Simulation summary

crystal & case & functional & remark & result \\
\hline
bare Cu(111) & surface Cu atom (bonded to 9 Cu, and to O of the adsorbate; 0.1 Å above the adsorbate-free surface's top heavy atom) beside intact adsorbed Si(OEt)4, coverage 0.67 per nm² & r2SCAN ΔSCF on r2SCAN+rVV10 geometries & its lab check passed, but had no case like this & Cu 2p3/2 BE (vs. EF, one-point calibration to experiment) 932.51 eV; Cu 2p3/2 core-level shift with respect to the substrate line -0.29 eV; initial-state contribution to the substrate-referenced copper 2p3/2 binding-energy shift -0.41 eV; ΔBE_final(Cu 2p3/2) vs. substrate peak 0.12 eV \\
clean Cu2O(111) surface & surface Cu atom (bonded to O; 1.2 Å below the adsorbate-free surface's top heavy atom) beside reacted AlMe2(OiPr) (split into C4H10AlO (on Cu and O) and CH3 (on O)), coverage 0.81 × 10¹⁴ cm⁻² & HSE06 ΔSCF on r2SCAN+rVV10 geometries & its lab check passed, but had no case like this; another termination may be more stable; the surface is metastable, as it has a lower form; includes a rearrangement of the slab; its calibration, in a metal, may not carry over; other products may be lower; less sure for a transition metal in a compound & EB(Cu 2p3/2) (adsorbate-free surface E_vac = 0, calibrated to one experimental line) 937.61 eV \\